Calculated properties

coincidence interface of Cu(111) with N-terminated wurtzite AlN(000-1), 13:9 coincidence cell, rotation angle 13.9°, AlN strained by -2.2% and -2.2% / RPBE (remark: not checked against measurements; an idealized interface; the clean interface may be only metastable) / energy per unit area to cleave the Cu just behind its interfacial layer 2.47 J m-2
coincidence interface of Cu(111) with N-terminated WC-type TaN(0001), 4:3 coincidence cell, rotation angle 30°, TaN strained by -0.6% and -0.6% / PBEsol (remark: not checked against measurements; an idealized interface) / energy per unit area to cleave the Cu just behind its interfacial layer 3.44 J m-2